First-principles data

crystal  space group  system  functional  remark  result
ordered Hf₀.₅Zr₀.₅O₂  P-1, #2  point defect Mnᵢ, ordered alloy, at the chemical-potential limit that minimizes the defect formation energy, μ_Mn = 0 eV referenced to the element  r2SCAN with HSE06 band edges  a lower state may be missing; an unsure finite-size correction; not checked against measurements  formation energy with Fermi level at valence band top (charge +4) -7.61 eV
a free-standing (01-11) film of 6 cation layers cut from hexagonal (P-3m1) La2O3  -  indexed on a 3.9 × 3.9 × 6.1 Å cell, 2×1 cell, with 8 H2O taken up on each face per 55 Å² cell  r2SCAN+rVV10  not checked against measurements  mean bond length of O bound to 3 cations (at the surface) 2.31 Å; mean Bader charge of O bound to 3 cations (at the surface) -1.31 e; mean bond length of O bound to 4 cations (at the surface) 2.44 Å; mean Bader charge of O bound to 4 cations (at the surface) -1.36 e; mean bond length of OH bound to 2 cations (at the surface) 2.62 Å; mean Bader charge of OH bound to 2 cations (at the surface) -0.74 e
bare amorphous Al2O3  -  C atom (bonded to H and 2 C; C-C 1.38 to 1.39 Å; one of 2 alike) of intact adsorbed pyridine, coverage 0.90 per nm²  PBEsol ΔSCF on r2SCAN+rVV10 geometries  one small patch, and a learned potential made the glass; a bond of the surface opens; less sure, as electrons probably drifted into a level that the hole pulls down  core-level C 1s binding energy (from the vacuum level of the adsorbate-free surface, calibrated to one measured line) 291.98 eV
am-Ga₂O₃  -  nearest metal to an H on metal at an O vacancy holding one H (charge -1; with two electrons trapped on metals)  HSE06 ΔSCF on r2SCAN geometries  not checked against measurements; a learned potential made the glass; without the cell's charged background, about 0.2 eV higher per unit of positive charge; some sites aren't minima in HSE06; some sites include a lasting rearrangement of the glass  core-level Ga 2p binding-energy shift (relative to its element's mean in the defect-free film, mean over 24 sites where that is Ga) -0.30 eV; core-level Ga 2p binding-energy shift (relative to its element's mean in the defect-free film, lowest of 24 sites where that is Ga) -0.86 eV; core-level Ga 2p binding-energy shift (relative to its element's mean in the defect-free film, highest of 24 sites where that is Ga) 0.43 eV; core-level Ga 2p binding-energy shift (relative to its element's mean in the defect-free film, mean over the 7 sites where it's bonded to 3 O and 1 H) -0.27 eV; core-level Ga 2p binding-energy shift (relative to its element's mean in the defect-free film, mean over the 16 sites where it's bonded to 4 O and 1 H) -0.29 eV
clean, distorted cubic TaN(100) surface  -  Cl atom (bonded to Mo, and to Ta of the surface; Cl-Mo 2.52 Å, Cl-surface Ta 2.46 Å; one of 2 alike) of intact adsorbed MoCl5, coverage = 0.65/nm2  r2SCAN ΔSCF on r2SCAN+rVV10 geometries  its lab check passed, but had no case like this; the thin slab distorts; the surface is metastable, as it has a lower form; may be in another magnetic state; the slab is probably too thin, so it may be 0.4 eV off  core-level Cl 2p3/2 binding energy (from the Fermi level, calibrated to one measured line) 198.99 eV
wurtzite ZnO  P63mc  Pd migration by the interstitial mechanism, path: the lowest for long-range travel within one plane, charge +1  DFT-r2SCAN  a rival form or path lies close; not checked against measurements  migration volume (positive if pressure raises the barrier) 0.7 Å³
indium gallium zinc oxide (InGaZnO₄)  P2/m, #10  (Zn(Ga)–Li(Zn)) defect complex, Ga and Zn ordered in rows, charge -1, spin 1/2, about C1 symmetry, nucleus: In with 6 O at 2.14 to 2.25 Å, 3.11 Å from the atom with the most spin  DFT-HSE06  the isotropic part lacks core polarization  isotropic ¹¹⁵In hyperfine coupling a -21.1 MHz; axial ¹¹⁵In hyperfine coupling b (A∥ = a + 2b) -0.44 MHz
α-cristobalite SiO2(101) with 4.9 single silanols per nm²  -  band of the twist of CH2 bonded to C and Si (mixed with the rock of CH3 bonded to C; the lower in wavenumber of 2 such; one mode per cell) at the reacting site after the step O-H* + Si(nPr)(OMe)3 → O-Si(nPr)(OMe)2* + MeOH, 1.6 nm² cell  r2SCAN+rVV10  not checked against measurements; the product may have lower forms  infrared intensity (per cell, field normal to the surface) 0.7 km/mol
reaction Mo(N(CH3)2)3* → Mo(N(CH3)2)2* + N(CH3)2* on Mo/Si-terminated tetragonal MoSi2(110)  -  -  RPBE//rev-vdW-DF2  -  activation barrier from the adsorbed reactant 0.98 eV
aqueous conversion of [Cr(C2H5O7P2)(OH)(H2O)3]⁻ (octahedral, quartet, ligand bound by 2 phosphoryl O, protonated at alcohol O and phosphoryl O) to [Cr(C2H4O7P2)(H2O)4]⁻ (octahedral, quartet, ligand bound by 2 phosphoryl O, protonated at alcohol O)  -  balanced by liquid water; ligand, in any protonation state: 1-hydroxyethane-1,1-diphosphonate  r2SCAN-D4/SMD//B3LYP-D4 with no outer waters  not checked against measurements  standard Gibbs energy change at 25 °C 4.3 kJ/mol
ZB indium monophosphide  -  (V(P)–N(P)) defect complex, charge state -1, C1 symmetry  PBEsol at r2SCAN's lattice  -  mean distance from N to 4 In neighbours (for the defect's N, 64-site cell, one k-point) 2.240 Å
Ru(0001), with a quarter layer of O in hcp hollows (2×2)  -  Hf atom (bonded to 4 N, and to O of the surface) of intact adsorbed Hf(NEt2)4, coverage 0.57 per nm²  r2SCAN ΔSCF on r2SCAN+rVV10 geometries  not checked against measurements; less sure for a transition metal in a compound  core-level Hf 4f7/2 binding-energy shift (relative to Hf bonded to 4 N in gaseous Hf(NEt2)4, after adding the adsorbate-free surface's work function) 0.40 eV; initial-state part of the Hf 4f7/2 shift (relative to Hf bonded to 4 N in gaseous Hf(NEt2)4, after adding the adsorbate-free surface's work function) 2.03 eV; final-state (screening) part of the Hf 4f7/2 shift (relative to Hf bonded to 4 N in gaseous Hf(NEt2)4, after adding the adsorbate-free surface's work function) -1.63 eV